| formula | space group | system | functional | calculated minimum direct energy gap [eV] | experiment |
|---|---|---|---|---|---|
| Pb2CdSTe2 | P-3m1, no. 164 | - | MS1 | 0.886 | - |
| NaMg2AlS4 | I-42m, no. 121 | - | HSE | 4.536 | - |
| NaAgF2 | C2/m | (100) surface, 5.4 Å film | HSEsol | 4.415 | - |
| Sr2ZnPBi | P21/m | (010) surface, 8.9 Å film | GGA-PBEsol | 0.801 | - |
| BaSnNb2O8 | C2/m, no. 12 | - | HSE | 6.114 | - |
| PtTe | - | thin (101)-oriented layer, ~14 Å thick, outermost Te replaced by S | HISS | 1.622 | - |
| (010)-oriented Sc2Se3 surface | Fddd, no. 70 | 5.4 Å thick film | HSE | 2.309 | bulk Sc2Se3 (Fddd): band gap 2.13 eV |
| BaMg2Bi2 | I4/mmm | (101) surface, 13.2 Å film | HISS | 1.325 | - |
| (100)-oriented BaAgInP2 surface | C2/m, no. 12 | 12.9 Å thick film | GGA-PBEsol | 0.387 | - |
| (11-20)-oriented ordered Rb0.5K0.5ZnP surface | P-3m1, no. 164 | 10.1 Å thick film | LDA | 1.119 | - |
| (10-11)-oriented BaMg2P2O8 surface | P-3, no. 147 | 8.0 Å thick film | GGA-PBEsol | 4.391 | - |
| (100)-oriented AlB2P2As surface | C2, no. 5 | 5.1 Å thick film | HSE | 0.739 | - |
| ordered W0.5Mo0.5SeTe | Cm, no. 8 | two-dimensional crystal, number of layers: 2 | evGW0@PBEsol | 1.638 | - |
| (010)-oriented LaPTe surface | Pnma, no. 62 | 4.0 Å thick film | GGA-PBEsol | 0.992 | - |
| SrGeV2O8 | C2/m | - | HSEsol | 5.030 | - |
| (010)-oriented ordered Ga0.5Al0.5As0.25Sb0.75 surface | Cm, no. 8 | 10.7 Å thick film | rMS-RPBEl | 0.965 | - |